(10-12)-oriented hexagonal Mn1 Ru3 Y2 surface (space group P6_3/mmc, no. 194) / r2SCAN meta-GGA / specific surface energy 1.80 J m-2
Rb2LiRuH6 (space group P-3m1) / r2SCAN meta-GGA / average E_des (full H2 desorption) 1.20 eV per molecule / total mass fraction releasable as H2 2.12 %
cubic Ba1 Ni1 O6 Sr1 W1 (space group F-43m, no. 216) / r²SCAN+U / ρ_calc 7.32 g/cm^3 / formation energy ΔE_cp relative to the most competing phases 11 meV atom⁻¹
BiInO2 (space group R-3m), no spin / r²SCAN+rVV10 / atomic volume 15.5 A^3/atom